Sc2Hf3CN4 (Cmcm)
functional: r²SCAN
net moment: 0.00 μB/atom

NbO(AsO4) (Pna21)
functional: DD-r2SCANH with spin-orbit coupling
excess of the least direct gap over the band gap by DD-r2SCANH: 0.03 eV

MnAlI3 (R-3), (02-21)-oriented surface
functional: r2SCAN+U+rVV10
ionization energy: 5.05 eV

Sc3PtIn2 (P-3m1)
functional: r²SCAN
shear modulus: 27 GPa
Young's modulus: 73 GPa

SrAg7FeV7F48 (Cm)
functional: r2SCANh
volume: 15.0 Å³/atom

Gd7TiV7SiO32 (Fmm2)
functional: HSE06
energy of formation: -3.06 eV/atom

Sc5Ir4Sn (P4/m)
functional: PBEsol
volume: 17.3 Å³/atom

Sc5SiTe5 (C2/m)
functional: r2SCAN+rVV10
bulk modulus: 60 GPa

Ca8HgGe15O40 (Cm)
functional: r2SCANh
theoretical band gap: 2.41 eV

Ni5Al4As2 (P-3m1)
functional: r²SCAN
energy of formation: -0.49 eV/atom

LiNi6Ga5O16 (C2)
functional: r²SCAN
net moment: 0.00 μB/atom

Pt3Ag (R-3m)
functional: r²SCAN
density: 18.39 g/cm³
energy above competing phases: 28 meV/atom
cohesive energy: 4.99 eV/atom
states at Fermi level: 1.01 per eV per atom